Simulation summary

r2SCAN meta-GGA predicts that AgF3 (space group R-3c) has a largest local moment of 0.56 Bohr magnetons.
r2SCANh predicts that LuHf2TaO8 (space group P1) has a volume per atom of 11.1 A^3/atom.
r2SCAN meta-GGA predicts that YBiThO6 (space group Imm2) has a ρ_calc of 8.65 g/cm^3, a formation energy with respect to competing phases of 135 meV atom⁻¹ and a cohesive energy of 6.00 eV/atom.
r2SCAN meta-GGA predicts that MgNiH3 (space group Pm-3m) has a net magnetic moment μ of 0.00 μB/atom.
r2SCAN meta-GGA predicts that KGaGeAs2 (space group P63mc) has a volume per atom of 25.4 A^3/atom.
r2SCAN meta-GGA predicts that NaBiCu2O4 (space group Imm2) has a ρ_calc of 6.97 g/cm^3, a formation energy with respect to competing phases of 77 meV atom⁻¹ and a cohesive energy of 3.86 eV/atom.
r2SCANh gives Na3AlAs2 (space group Ibam) an enthalpy of formation of -0.68 eV/atom.
r2SCAN meta-GGA predicts that LiAgAl2S4 (space group Pmn21) has a volume per atom of 20.4 A^3/atom.